Crystal & Case & Theory & Longest C–F bond in the adsorbed species [angstrom] \\
\hline
Ir(hfac)(CO)2 adsorbed on Ir(111) precovered with 1.2 hfac per nm² & 1.61 nm² cell, hfac: hexafluoroacetylacetonate & rev-vdW-DF2 & 1.35 \\